Computed values

AlH2P3O10·2H2O [P2/c]; r2SCAN+rVV10 shifted to the HSE06 gap; principal refractive index at 589 nm (axis inclined 7° to c): 1.52; 589 nm index of refraction with vibration direction approximately normal to (100): 1.54; b-axis refractive index at 589 nm: 1.56
monoclinic Mn15CrO32 [C2/m]; r2SCAN+U; E_VBM − E_VBM(opposite spin): 0.57 eV; fully spin-polarised energy range at the bottom of the conduction band: 1.08 eV
tetragonal CsAmCl3 [P4/mbm]; HSE06; calculated smallest direct gap: 2.15 eV
TaW4Cr [P4/mmm]; r2SCAN; magnitude of e²qQ/h at the Cr site: 6.63 MHz; highest zero-field quadrupole resonance frequency of the Cr nuclei: 3.31 MHz